Simulation summary

formula  space group  system  functional  remark  result
GaAl4P5  I-4  (100) surface, 17.4 Å film  GGA-PBEsol  doubtful: it includes the strain energy of another functional's geometry  surface energy 1.60 J m⁻²
molybdenum phosphide  P3m1  antimony atom occupying a phosphorus lattice site, site fraction 1/18  DFT-LDA  -  lattice parameter along the a axis 3.213 Å; unit-cell parameter c 3.177 Å; ⟨d⟩ from the doped site to its 6 NNs 2.574 Å; change in average atomic volume 2.046 %
GeO₈Si₂Sn  C2  -  vdW-DF2  -  electron effective mass m* 0.59 m_e
S₄TeZn₅ (100) surface  I-4m2  7.8 Å slab  HSE  -  calculated E_g^dir 2.413 eV
AsGa₂N (11-20) surface  P3m1  7.1 Å slab  PBEsol+D3(BJ)  doubtful: it includes the strain energy of another functional's geometry  surface energy 0.52 J m⁻²
Pd₄Pt₂Si₃  Amm2  antimony atom occupying a silicon lattice site (next to 5 Pd and 4 Pt), 16.7% Sb doping  r²SCAN  -  lattice parameter along the a axis 3.698 Å; b-axis lattice constant 11.39 Å; unit-cell parameter c 6.448 Å; ⟨d⟩ from the doped site to its 9 NNs 2.647 Å; change in average atomic volume 5.056 %
NiGe  -  (100) film, about 8 Å thick, with Al for the outermost Ge  GGA-PBEsol  -  average nearest-neighbor distance 2.338 Å; thickness excluding van der Waals radii 6.952 Å; separation between a replacement atom and the closest atom in the rest of the thin film 2.355 Å
Cs₂CuNbSe₄ (100) surface  Fddd  5.7 Å slab  GGA-PBEsol  -  ionization potential (IP) 3.89 eV